{"compound": "Na3CaYSe4", "space_group": "No. 215", "method": "PBEsol", "static dielectric constant κ": 7.6}
{"compound": "ordered Ge0.5Si0.5O2", "space_group": "No. 65", "system": "+1.2% strain applied along the [100] axis", "method": "PBE", "static dielectric constant κ": 14.0}
{"compound": "anatase TiO2", "system": "-1.5% strain applied along the [001] axis", "method": "PBE", "static dielectric constant κ": 64.7, "measured": "unstrained TiO2 (anatase, I41/amd): static permittivity 31 (average over directions)"}
{"compound": "BaAl2B2O7", "space_group": "No. 155", "method": "PBEsol", "static dielectric constant κ": 6.0}
{"compound": "Ba2ZrHfO6", "space_group": "No. 123", "method": "PBE", "static dielectric constant κ": 57.9}
{"compound": "BaLiAgGeSe4", "space_group": "No. 82", "system": "+3% strain applied along the [001] axis", "method": "PBEsol", "remark": "doubtful", "static dielectric constant κ": 11.2}
{"compound": "4H-SiC", "space_group": "P63mc", "system": "+3% biaxial strain in the (0001) plane, other dimensions held", "method": "PBE", "static dielectric constant κ": 10.9, "measured": "unstrained SiC (4H, P63mc): static permittivity 10 (300 K)"}
{"compound": "cubic SrSnO3", "space_group": "No. 221", "method": "PBE", "remark": "doubtful", "static dielectric constant κ": 90.6, "measured": "SrSnO3 (perovskite, Pnma): static permittivity 18 (ceramic, 293 K, at 1 MHz)"}
{"compound": "TiSiO4", "space_group": "No. 65", "method": "LDA", "remark": "doubtful", "static dielectric constant κ": 64.5, "measured": "Ti0.5Si0.5O2 (alloy): static permittivity 23 (sol-gel film calcined at 600 C, 0.5 kHz to 13 MHz, approximate)"}
{"compound": "matlockite-type BaFBr", "space_group": "No. 129", "system": "+1.2% strain applied along the [110] axis", "method": "PBEsol", "static dielectric constant κ": 9.3}
{"compound": "rock-salt ZnO", "space_group": "Fm-3m", "system": "-0.8% biaxial strain in the (001) plane", "method": "PBEsol", "static dielectric constant κ": 25.8, "measured": "unstrained ZnO (P63mc): static permittivity 9.26"}
{"compound": "tetragonal LiH2N", "system": "(110) biaxial strain, ε∥ = -4.5%, ε⊥ = 0", "method": "PBEsol", "static dielectric constant κ": 6.4}